Calculated properties

hydroxylated monoclinic HfO2(-111), with 2.3 terminal OH and 2.3 bridging OH per nm², surface O atom (bonded to Hf, and to S of the adsorbate; accepting an H bond from O; 0.2 Å above the adsorbate-free surface's top heavy atom) beside reacted SOCl2 (split into ClOS (on Hf and O) and Cl (on Hf)), coverage 0.76 per nm²
functional: HSE06 ΔSCF on r2SCAN+rVV10 geometries
remark: its lab check passed, but had no case like this; other products may be lower
O 1s XPS binding energy referred to the vacuum level of the surface before adsorption and calibrated to a single measured peak: 537.94 eV
O 1s core-level shift with respect to the substrate line: 2.74 eV

(101) surface of α-cristobalite SiO2 with a single-silanol density of 4.9 nm⁻², O atom (in a molecule with no bond to the surface; bonded to H and C; donating an H bond to O) of intact adsorbed acetic acid, adsorbed at an areal density of 0.61/nm²
functional: r2SCAN ΔSCF on r2SCAN+rVV10 geometries
remark: its lab check passed, but had no case like this
O 1s XPS binding energy referred to the vacuum level of the surface before adsorption and calibrated to a single measured peak: 539.68 eV
O 1s core-level shift with respect to the substrate line: 1.71 eV
initial-state contribution to the O 1s core-level shift relative to the substrate peak: 1.23 eV
screening component of the substrate-referenced oxygen 1s binding-energy shift: 0.48 eV

OH-terminated amorphous Al2O3 (7.2 OH nm⁻²), surface O atom (bonded to H and 2 Al; donating an H bond to O; 2.5 Å below the adsorbate-free surface's top heavy atom) beside intact adsorbed TiF4, adsorbed at an areal density of 0.90/nm²
functional: PBEsol ΔSCF on r2SCAN+rVV10 geometries
remark: its lab check passed, but had no case like this; one small patch, and a learned potential made the glass; the surface is metastable, as it has a lower form; partly dissociated, with a bond stretched by over 18%; a bond of the surface opens
O 1s XPS binding energy referred to the vacuum level of the surface before adsorption and calibrated to a single measured peak: 538.04 eV
O 1s core-level shift with respect to the substrate line: 1.99 eV

OH-terminated amorphous InGaZnO4 (6.9 OH nm⁻²), surface O atom (bonded to 2 Zn, and to Zr of the adsorbate; accepting an H bond from O; 1.7 Å below the adsorbate-free surface's top heavy atom) beside intact adsorbed ZrCl4, adsorbed at an areal density of 0.86/nm²
functional: HSE06 ΔSCF on r2SCAN+rVV10 geometries
remark: its lab check passed, but had no case like this; one small patch, and a learned potential made the glass; the surface is metastable, as it has a lower form; a bond of the surface opens
O 1s XPS binding energy referred to the vacuum level of the surface before adsorption and calibrated to a single measured peak: 534.54 eV
O 1s core-level shift with respect to the substrate line: 0.01 eV